DFT results

* isolated slab with 6 metal-atom layers built from bulk P21/c ZrO₂ in the (111) orientation, Zr-site Y doping in the second metal layer, 2 Y and 1 vacant O site per 49 Å² of film, uncapped: r²SCAN+rVV10 (remark: not checked against measurements) solution energy (taking up bixbyite Y2O3 and giving off monoclinic ZrO2) 0.119 eV per Y, change on doping in the vacuum-level step (face near the dopants minus far face) -0.74 eV